DFT results

formula & space group & method & remark & mixing energy relative to BaO and SrO in the P42/mnm structure [meV per atom] \\
\hline
ordered Ba0.75Sr0.25O & Amm2 & AM05 & doubtful: the cell and its end members may not have kept one structure & 7.996 \\